DFT results

We ran r2SCAN on r-BN [R3m] and found that its net moment is 0.00 μB per atom.

When NaLiI2 [Pna21] is calculated with r2SCAN+rVV10, the energy of formation is -1.36 eV per atom.

When pyrite-type RhS2 is calculated with r2SCAN (remark: the magnetic order is undecided), the largest atomic moment is 0.35 μB, the magnetisation is 0.00 T, the size of the spin polarisation at Fermi level is 0.0 % and the lead of parallel spins over the best other order is -1 meV per magnetic atom.

We ran an optimally tuned hybrid with spin-orbit coupling on BiI2Cl [Immm] and found that its calculated band gap is 2.06 eV.

When Rb2AuNbS4 [P2_1/m] is calculated with the Bethe-Salpeter equation (on r2SCAN's bands), the binding energy of the lowest singlet exciton by the Bethe-Salpeter equation is 0.663 eV, the height of the first bright exciton above the lowest singlet is 155 meV, the total oscillator strength of the first bright exciton is 0.61 per nm³, the best-polarised oscillator strength of the first bright exciton is 1.8 per nm³ and the height of the lowest singlet exciton above the lowest triplet is 156.4 meV.

When Cs2PdPb6 [P-62m] is calculated with a learned potential, which relaxed it where DFT didn't, the volume, as a learned potential alone relaxes it is 36.57 Å³ per atom, the formation energy, as a learned potential alone relaxes it is -0.185 eV per atom and the energy above rivals, as a learned potential alone relaxes it is 60 meV per atom.

When NaPF6 [P6_3] is calculated with r2SCAN+rVV10, the density is 2.49 g/cm³, the energy above competing phases is 27 meV/atom and the cohesive energy is 4.22 eV/atom. When NaPF6 (Fm-3m) is measured, the density is 2.369 g/cm³ (298 K).

When NaPbLaF6 [P3] is calculated with r2SCAN+rVV10, the density is 6.28 g/cm³ and the energy above competing phases is -4 meV/atom.